{"formula": "monoclinic hafnium(IV) oxide", "case": "Hf-site Sr adjacent to O-site S (Sr_{Hf}–S_{O}), charge 0, on the O site with 3 Hf at 2.04 to 2.14 Å, atom: O with 2 Hf at 1.99 to 2.02 Å and 1 Sr at 2.48 Å, 2.5 Å from the defect", "xc": "r²SCAN", "Bader charge of O (ground state) [e]": -1.28, "change in the Bader charge of O (from the perfect crystal) [e]": 0.01}